DFT results

La2MgRuO6 (R-3), Al interstitial; r2SCAN; insertion voltage for a single Al atom: -0.22 V; excess volume of the cell with one added Al atom over the pristine cell: 25.5 Å³; change in total magnetization of the cell upon insertion of one Al atom: -1 Bohr magnetons
HgCd4Te5 (R3m), Al interstitial; r2SCAN+rVV10 (remark: may include the filling of a band); insertion voltage for a single Al atom: -0.42 V
V5SiC2 (I4/mcm), Al interstitial; r2SCAN (remark: with one C atom pushed out of its site); insertion voltage for a single Al atom: -1.49 V; excess volume of the cell with one added Al atom over the pristine cell: 16.9 Å³
IrB (P-6m2), interstitial Al; r2SCAN; insertion voltage for a single Al atom: -0.11 V; excess volume of the cell with one added Al atom over the pristine cell: 21.1 Å³; change in total magnetization of the cell upon insertion of one Al atom: 0.00 Bohr magnetons
thortveitite-type Sc2Ge2O7, Al interstitial; r2SCAN (remark: with one Ge atom pushed out of its site); insertion voltage for a single Al atom: 0.02 V; excess volume of the cell with one added Al atom over the pristine cell: 7.5 Å³
MnP-type NiSi, Al interstitial; r2SCAN (remark: with one Ni atom pushed out of its site); insertion voltage for a single Al atom: -0.65 V; excess volume of the cell with one added Al atom over the pristine cell: 20.2 Å³
Sr2Fe2OSe2F2 (I4/mmm), Al interstitial; r2SCAN; insertion voltage for a single Al atom: -0.55 V; excess volume of the cell with one added Al atom over the pristine cell: 28.7 Å³; change in total magnetization of the cell upon insertion of one Al atom: 1 Bohr magnetons
BaNiO2 (Cmcm), Al interstitial; r2SCAN+U (remark: with one Ni atom pushed out of its site); insertion voltage for a single Al atom: 0.53 V; excess volume of the cell with one added Al atom over the pristine cell: 36.8 Å³
Cs2K2TeO5 (P42/mnm), Al interstitial; r2SCAN; insertion voltage for a single Al atom: 0.81 V; excess volume of the cell with one added Al atom over the pristine cell: 43.1 Å³; change in total magnetization of the cell upon insertion of one Al atom: 1 Bohr magnetons
Sc2(CN2)3 (R-3c), Al interstitial; r2SCAN (remark: with one Sc atom pushed out of its site, may include the filling of a band); insertion voltage for a single Al atom: -0.52 V